NbPt3 (#221) was studied in DFT (PBEsol), where its density of states within about 0.2 eV of the Fermi level equals 1.341 states/eV per atom, its mean Fermi velocity equals 2.549 10⁵ m/s, its shear modulus (Hill average) equals 89.92 GPa, its Young's modulus (Hill average) equals 243.7 GPa, its elastic constant C11 equals 385.6 GPa and its elastic constant C12 equals 228.6 GPa.
Within DFT (PBEsol), NbPt2Se4Te2 (#12) (cell parameters taken from VPt2Se4Te2) is found to have a density of states within about 0.2 eV of the Fermi level of 0.802 states/eV per atom.
L21-Ni2TiAl was studied in DFT (LDA), where its density of states within about 0.2 eV of the Fermi level equals 0.845 states/eV per atom and its mean Fermi velocity equals 3.063 10⁵ m/s.
Within DFT (PBEsol), Ta6NiPt3 (#38) ((100) biaxial strain, ε = -1.5%) is found to have a density of states within about 0.2 eV of the Fermi level of 0.740 states/eV per atom, an energy relative to the unstrained cell of 9.843 meV/atom and a mean in-plane stress, positive in tension of -6.812 GPa.
Pd2InAl (#123) was studied in HISS, where its density of states within about 0.2 eV of the Fermi level equals 0.261 states/eV per atom, its mean Fermi velocity equals 10.48 10⁵ m/s, its shear modulus (Hill average) equals 52.62 GPa, its Young's modulus (Hill average) equals 141.1 GPa, its elastic constant C11 equals 198.7 GPa and its elastic constant C12 equals 124.1 GPa.
SrRhGe2Si (#107) was studied in DFT (PBEsol), where its density of states within about 0.2 eV of the Fermi level equals 0.352 states/eV per atom, its shear modulus (Hill average) equals 45.76 GPa, its Young's modulus (Hill average) equals 118.3 GPa, its elastic constant C11 equals 150.8 GPa, its elastic constant C12 equals 58.53 GPa and its elastic constant C13 equals 69.19 GPa.
Within DFT (LDA), Si2Te (#63) (8 GPa) is found to have a density of states within about 0.2 eV of the Fermi level of 0.267 states/eV per atom.
Y3InO (Pm-3m) (on the lattice of Y3AlO) was studied in DFT (r2SCAN), where its density of states within about 0.2 eV of the Fermi level equals 0.551 states/eV per atom.
CaRuIrSi2 (#119) was studied in DFT (r2SCAN), where its density of states within about 0.2 eV of the Fermi level equals 0.459 states/eV per atom, its Drude plasma energy (mean over directions) equals 3.988 eV, its Drude plasma energy (in the basal plane) equals 3.724 eV, its Drude plasma energy (along c) equals 4.470 eV, its resistivity times mean free path, ρλ (mean over directions) equals 14.67 10⁻¹⁶ Ω m² and its resistivity times mean free path, ρλ (in the basal plane) equals 17.48 10⁻¹⁶ Ω m².
BaAlGaSn2 (#119) was studied in DFT (r2SCAN), where its density of states within about 0.2 eV of the Fermi level equals 0.379 states/eV per atom, its Drude plasma energy (mean over directions) equals 4.696 eV, its Drude plasma energy (in the basal plane) equals 4.894 eV, its Drude plasma energy (along c) equals 4.273 eV, its resistivity times mean free path, ρλ (mean over directions) equals 18.64 10⁻¹⁶ Ω m² and its resistivity times mean free path, ρλ (in the basal plane) equals 17.89 10⁻¹⁶ Ω m².
LaY2Cd (Pmm2) was studied in HISS+SOC, where its density of states within about 0.2 eV of the Fermi level equals 0.893 states/eV per atom and its mean Fermi velocity equals 2.544 10⁵ m/s.
Au5Ag (#65) (+1% strain along [010], no Poisson relaxation) was studied in BEEF-vdW, where its density of states within about 0.2 eV of the Fermi level equals 0.292 states/eV per atom, its energy relative to the unstrained cell equals 0.669 meV/atom and its uniaxial stress, positive in tension equals 1.221 GPa.
Within r2SCAN+rVV10, PtTe (#166) (-1.2% strain applied along the [1-100] axis) is found to have a density of states within about 0.2 eV of the Fermi level of 0.442 states/eV per atom and a mean Fermi velocity of 8.283 10⁵ m/s.
YSc2GaN (#123) was studied in r2SCAN+rVV10, where its density of states within about 0.2 eV of the Fermi level equals 0.435 states/eV per atom.
ZrP (R3m) was studied in AM05, where its density of states within about 0.2 eV of the Fermi level equals 0.231 states/eV per atom and its mean Fermi velocity equals 3.627 10⁵ m/s.
Within HISS, cubic Laves phase NbCr2 (+1.5% (001) biaxial strain, out-of-plane dimension fixed) is found to have a density of states within about 0.2 eV of the Fermi level of 0.495 states/eV per atom, an energy relative to the unstrained cell of 9.573 meV/atom and a mean in-plane stress, positive in tension of 7.244 GPa.